Calculated properties

Formula  Space group  System  Theory  Result
Zr3MnAl3Si2  P-62m  neutral Zr-on-Si antisite, 27-atom cell, from the pure elements  r2SCAN+rVV10  formation energy E_f 4.45 eV
Y5SbBi4  I4/m  (100) surface, 9.8 Å film  r2SCAN  surface energy γ 0.78 J/m2
andalusite (Al2SiO5)  -  Te on the Si site, site fraction 1/4  MACE-MPA-0 (machine-learned potential)  ΔE_sub 7.59 eV
ordered Ga0.25In0.75P0.75As0.25  No. 6  -  r2SCAN  unit cell dimension a 7.160 Å; cell length b 4.124 Å; c-axis lattice parameter 7.176 Å; density ρ 4.839 g/cm³; avg. NN distance r_NN 2.476 Å; average distance d_avg from P to the 4 nearest atoms 2.520 Å
Y3Pd2Al  P4/mmm  (110) surface, 9.8 Å film  WC  electronic DOS in a window of about ±0.2 eV centered on the Fermi energy 0.620 states/eV per atom
La2Ru3CoGa4 intermetallic  No. 115  neutral vacancy on the Ru sublattice (site 1 of 3), pure-element reservoirs, 30-atom supercell  r2SCAN+rVV10  formation energy E_f 0.41 eV
SnPb2P2Se6  P3  -  PBEsol  mean atomic volume 27.5 Å³ per atom
indium cobalt antimonide InCoSb  No. 216  neutral vacancy on the In sublattice, 24 atoms per supercell  r2SCAN  electronic DOS in a window of about ±0.4 eV centered on the Fermi energy 0.781 states/eV per atom
Ta2PtPd4 intermetallic  No. 12  (100) slab, 13.3-Å-thick slab  r2SCAN  surface energy γ 2.23 J/m2
yttrium scandium nitride YSc2N3  No. 129  (100) slab, 9.8-Å-thick slab  PBEsol  ionization potential 3.08 eV
Na5HCl3F  No. 8  -  PBEsol  mean atomic volume 18.7 Å³ per atom
ZnAg2AsSe3S  No. 1  -  r2SCAN  mean atomic volume 24.7 Å³ per atom